Within DFT-r2SCAN, a neutral O vacancy (site 7 of 9) in TiNbO4 (Cm) (36-atom cell, from the pure elements) is found to have an E_f of 6.12 eV.
Within DFT-PBEsol, a neutral vacancy on the zirconium sublattice in zirconium monogermanide (No. 63) (24-atom host supercell, Zr-rich regime) is found to have an E_f of 2.92 eV.
Within SevenNet-l3i5 (machine-learned potential), neutral tellurium on the iodine site in Rb2TeBr4I2 (No. 87) (36-atom supercell, referenced to the pure elements) is found to have an E_f of 1.23 eV.
A neutral Zn vacancy (next to 4 Pt and 4 Zn) in La2Pt5Zn5 (Pmmm) (24-atom cell, from the pure elements) was studied in DFT-r2SCAN, where its E_f equals 1.34 eV.
A neutral Al-on-Ag antisite (next to 4 Ag and 6 Al) in YAg5Al7 (C2) (26-atom cell, from the pure elements) was studied in DFT-PBEsol, where its E_f equals 0.39 eV.
Within SevenNet-0 (machine-learned potential), neutral germanium on the silicon site (next to 3 Ge and 1 Si) in Ge3Si5 (No. 121) (64-atom host supercell, Ge-rich regime) is found to have an E_f of -0.07 eV.
A neutral O vacancy (site 1 of 3) in BaSrAl4O8 (Imm2) (28-atom cell, from the pure elements) was studied in TM (remark: doubtful: it includes the strain energy of another functional's geometry), where its E_f equals 6.19 eV.
A neutral Ra-on-Ca antisite in Ra2CaPtO6 (Fm-3m) (40-atom cell, from the pure elements) was studied in DFT (LDA) (remark: doubtful: it includes the strain energy of another functional's geometry), where its E_f equals 3.42 eV.
Within DFT-HSE06, a neutral Ga-on-Au antisite (5-fold site) in Ba2Au3AgGa4 (P-4m2) (30-atom cell, from the pure elements) (remark: doubtful: it includes the strain energy of another functional's geometry) is found to have an E_f of 0.22 eV.
A neutral vacancy on the scandium sublattice (next to 4 Pt and 12 Zn) in Sc3Pt2Zn9 (No. 12) (28-atom supercell, referenced to the pure elements) was studied in PET-MAD-S 1.6 (machine-learned potential), where its E_f equals 2.56 eV.
Within DFT-PBEsol, a neutral vacancy on the sulfur sublattice in Cu2HfSSe2 (No. 2) (24-atom supercell, referenced to the pure elements) is found to have an E_f of 3.91 eV.
Within MACE-MPA-0 (machine-learned potential), a neutral vacancy on the molybdenum sublattice (next to 5 Se and 1 Te) in a sheet of ZrMo2Se4Te2 (27-atom supercell, referenced to the pure elements) is found to have an E_f of 2.92 eV.